At the transition-state theory on HSE06-D3(BJ)//r²SCAN+rVV10 level, the reaction O-SiF3* + H2O → O-SiF2(OH)* + HF (co-reactant's ligand exchange; following O-H* + SiF4 → O-SiF3* + HF; the grafted Si is bonded to one O of the surface) on α-cristobalite SiO2(101) with 4.9 single silanols per nm² (1.63 nm² cell) (remark: r2SCAN+rVV10 missed its lab check on barriers; a higher saddle may lie on the way) shows a log10 of the barrier-crossing rate in s⁻¹ per vacant site from the gas phase at 100 °C and 1 Torr of -0.8, a log10 of the barrier-crossing rate in s⁻¹ per vacant site from the gas phase at 200 °C and 1 Torr of -0.6, a log10 of the barrier-crossing rate in s⁻¹ per vacant site from the gas phase at 300 °C and 1 Torr of -0.4, a log10 of the barrier-crossing rate in s⁻¹ per vacant site from the gas phase at 400 °C and 1 Torr of -0.3, a base-10 log of the elementary-step rate constant, in s⁻¹, from the adsorbed initial state at 100 °C of 1.2 and a base-10 log of the elementary-step rate constant, in s⁻¹, from the adsorbed initial state at 200 °C of 3.2.